DFT results

Within r2SCAN, Ba$_3$ZnNb$_2$O$_9$ [P$\bar{3}$m1] is found to have a total magnetic moment per atom of 0.00 Bohr magnetons per atom. I4/mmm Ba$_4$As$_2$O(001) deposited on P2/c ScNbO$_4$(110) was studied in r2SCAN+rVV10, where its work of separation per unit area equals 1.06 J/m2, its shortest film–substrate distance equals 2.59 angstrom and its interfacial dipole equals -0.340 eV. Within r2SCAN+rVV10, P6$_3$/mmc Sm(0001) deposited on Fm$\bar{3}$m BaF$_2$(110), lattice match 3 is found to have a shortest film–substrate distance of 2.29 angstrom and an interfacial dipole of 2.12 eV. Within r2SCAN+rVV10, I4$_1$/a BaWO$_4$(001) deposited on Pnma CaTiO$_3$(010) is found to have a work of separation per unit area of 1.36 J/m2, a shortest film–substrate distance of 2.16 angstrom and an interfacial dipole of -0.554 eV.